First-principles data

PET-OMat-S+D3(BJ) (machine-learned potential) run on tetragonal strontium carbide [#139], neutral V_C, 48-atom simulation cell, C-rich chemical potentials finished: defect formation energy = 3.15 eV